First-principles data

| Compound | System | Functional | Remark | Result |
|---|---|---|---|---|
| adsorbate-free W(110) | O atom (in OH; bonded to H, and to 2 W of the surface) of reacted MeSO3H (split into CH3O2S (on W) and OH (on W)), coverage 0.88 per nm² | RPBE ΔSCF on r2SCAN+rVV10 geometries | its lab check passed, but had no case like this; other products may be lower | binding energy E_b of the oxygen 1s level with respect to the Fermi energy after calibration to one experimental line 531.53 eV |
| hydroxylated monoclinic HfO2(-111), with 2.3 terminal OH and 2.3 bridging OH per nm² | surface O atom (bonded to H and 2 Hf, and to Hf of the adsorbate; 0.5 Å below the adsorbate-free surface's top heavy atom) beside reacted HfI4 (split into HfI3 (on Hf and O) and I (on Hf)), coverage 0.76 per nm² | PBEsol ΔSCF on r2SCAN+rVV10 geometries | its lab check passed, but had no case like this; other products may be lower | O 1s BE (vs. E_vac of the adsorbate-free surface, one-point calibration to experiment) 537.40 eV; XPS chemical shift of O 1s from the substrate component 2.05 eV |